First-principles data

crystal, space group, system, functional, remark, activation energy for net-transport (not tracer) diffusion of Au along the b axis at 300 °C [eV], "log10 D_Au (cm²/s) at 100 °C, ∥ b, net transport, not tracer", "log10 D_Au (cm²/s) at 300 °C, ∥ b, net transport, not tracer", "log10 D_Au (cm²/s) at 400 °C, ∥ b, net transport, not tracer"
AuAl, P21/m, "0.2 at.% excess Al, cell with β = 92°", PBEsol + transition-state theory with r2SCAN vibrations, the same calculation in r2SCAN missed its lab check on diffusion in compounds; a lower path may exist, 1.21, -20.0, -14.6, -13.0